1. TlPbI3 (thallium lead iodide) (space group Cmcm), +3.6% biaxial strain in the (001) plane: r2SCAN meta-GGA hole mass (harmonic mean over directions) 0.831 m_e, energy relative to the unstrained cell 9.540 meV/atom, mean in-plane stress, positive in tension 0.960 GPa